Computed values

Ba3SrNb2O9 (space group P-3m1, no. 164)
functional: DSH
calculated largest spacing between adjacent energy levels near the Fermi level: 5.731 eV
calculated E_LUMO − E_HOMO: 5.731 eV

MgZrPdAg (space group F-43m, no. 216), neutral Mg vacancy, 32-atom host supercell
functional: DFT-r2SCAN
average outward movement of the atoms coordinating the defect site: 0.001 Å
greatest distance moved by any host atom: 0.043 Å

Mg4IrRh3 (space group R-3m, no. 166)
functional: optB86b-vdW
mean density of states in a window of roughly ±0.4 eV centred on EF: 0.794 states/eV per atom

Pt2Te (0001) (space group P6_3/mmc, no. 194), 17.4-Å-thick slab
functional: SevenNet-l3i5 (machine-learned potential)
γ_surf: 1.8 J/m^2

Sc5HfN4, (100) film, about 13 Å thick (on the ordered crystal's own axes), with In for the outermost Sc
functional: DFT (LDA)
work function φ: 3.8 eV

Mg2NiGa3 (010) (space group Cmcm, no. 63), 12.7-Å-thick slab
functional: DFT-HSE06
mean density of states in a window of roughly ±0.2 eV centred on EF: 0.328 states/eV per atom

ZrSnS3Se (space group C2/m, no. 12)
functional: SCAN
calculated largest spacing between adjacent energy levels near the Fermi level: 0.270 eV
calculated E_LUMO − E_HOMO: 0.270 eV

Ta11Mo5 (space group Pm, no. 6), neutral Mo-on-Ta antisite defect (site 2 of 8), 32-atom host supercell, Ta-rich regime
functional: DFT-HSE06
remark: doubtful: it includes the strain energy of another functional's geometry
E_form: -0.2 eV

KNa2LaCl6 (space group R3, no. 146), neutral Cl vacancy (site 2 of 2), 30-atom supercell, referenced to the pure elements
functional: SCAN
remark: doubtful: it includes the strain energy of another functional's geometry
E_form: 4.7 eV

Ta5Co (space group P2/m, no. 10)
functional: DFT-r2SCAN
mean density of states in a window of roughly ±0.4 eV centred on EF: 0.732 states/eV per atom
degree of spin polarisation around EF: -1.93 %
largest local magnetic moment (spin contribution): 1.435 Bohr magnetons

C15 TiCo2 (space group Fd-3m), Re substituting for Ti, 12.5% Re
functional: PBEsol+DMFT
largest long-lived d-shell local moment in the paramagnetic state: 0.274 Bohr magnetons
largest instantaneous d-shell magnetic moment: 1.629 Bohr magnetons

Sr2Pd, (001) film, about 10 Å thick, with Ca for the outermost Sr
functional: DFT-HSE06
remark: doubtful: this k-mesh is coarse for a metal
work function φ: 2.6 eV

Pd4Cu5 (space group I4/mmm, no. 139)
functional: DFT-HSE06
calculated VBM–CBM gap: 0.0 eV

K3Ag3As2 (space group R-3m, no. 166)
functional: PET-OMat-S (machine-learned potential)
E_f: -0.4 eV atom⁻¹

Nb2IrPdSi2 (space group Pmc21), (010) surface, 22.0 Å film
functional: r²SCAN+D3(BJ)-ATM
mean density of states in a window of roughly ±0.2 eV centred on EF: 0.611 states/eV per atom

CoPt (11-20) (space group R3m, no. 160), 6.7-Å-thick slab
functional: DFT-r2SCAN
work function φ: 4.8 eV

Ca2LaCu4Ga2 (001) (space group C2/m, no. 12), 16.1-Å-thick slab
functional: DFT-PBEsol
γ_surf: 0.9 J/m^2

Ba4Ag2Ga (space group R-3m, no. 166), Cd substituting for Ag, 1 of 8 replaced
functional: MACE-MPA-0 (machine-learned potential)
substitution energy E_sub: -0.1 eV

InGa3P4 (space group Pm-3m, no. 221)
functional: PET-MAD-S 1.6 (machine-learned potential)
remark: doubtful: the cell and its end members may not have kept one structure
ΔE_mix vs. Fm-3m InP and Fm-3m GaP: 42.20 meV atom⁻¹

Mo6IrCu (space group Pm-3, no. 200)
functional: DFT-HSE06
mean density of states in a window of roughly ±0.4 eV centred on EF: 0.844 states/eV per atom

hexagonal LaBr3 (space group P63/m), Se substituting for Br, 1 in 18
functional: DFT-PBEsol
substitution energy E_sub: 2.4 eV

ZrMn2B2 (space group I4/mmm), (100) surface, 11.8 Å film
functional: DFT-PBEsol
γ_surf: 3.2 J/m^2

ZrTaO4 (001) (space group P2_1/c, no. 14), 7.9-Å-thick slab
functional: MACE-MPA-0 (machine-learned potential)
γ_surf: 0.8 J/m^2

Hf2ZrTi2S10 (space group C2/m), sheet, 1 layer
functional: r²SCAN+D3(BJ)
VBM depth below vacuum: 6.5 eV

Zr2Ni3CuGa2 (space group P3m1), Sn substituting for Ga (next to 3 Cu and 3 Ni), 1 in 8
functional: r²SCAN+SOC
remark: doubtful: it includes the strain energy of another functional's geometry
substitution energy E_sub: 0.5 eV

Sb10Se3 (space group R-3m, no. 166), neutral Sb vacancy (site 2 of 5), 52-atom host supercell
functional: r²SCAN+D3(BJ)
average outward movement of the atoms coordinating the defect site: -0.184 Å
greatest distance moved by any host atom: 0.445 Å

Mo2S2SeTe, Br substituting for Se in a sheet, 1 of 6 replaced
functional: r²SCAN+rVV10
remark: doubtful
VBM depth below vacuum: 4.0 eV

KRb3Li4Te4 (space group I4mm)
functional: DFT-PBEsol
E_f: -1.1 eV atom⁻¹

NbWS3Se (space group Pm, no. 6), two-dimensional structure, 1 ML
functional: HSE06+D3(BJ)
mean density of states in a window of roughly ±0.2 eV centred on EF: 0.308 states/eV per atom

Mg2Pd5P2 (space group P4/mmm), Li substituting for Pd (14-fold site), 1 in 20
functional: r²SCAN+SOC
remark: doubtful: it includes the strain energy of another functional's geometry
substitution energy E_sub: 0.3 eV

In4AlSb5 (space group F222, no. 22)
functional: DFT-r2SCAN
calculated largest spacing between adjacent energy levels near the Fermi level: 0.364 eV
calculated E_LUMO − E_HOMO: 0.364 eV

TiNbSi (space group P-62m)
functional: DFT-PBEsol
stiffness matrix element C33: 261.1 GPa
stiffness matrix element C44: 111.4 GPa
ν_VRH: 0.278
longitudinal sound speed in the polycrystalline material: 7.133 km s⁻¹
polycrystalline shear wave velocity: 3.956 km s⁻¹
Debye characteristic temperature from elastic data: 525.9 K